At the PBEsol level, KSbO3 [Pnma] (remark: doubtful: the gap is so narrow that the bands may be crossed or inverted) shows a calculated electronic band gap of 0.13 eV.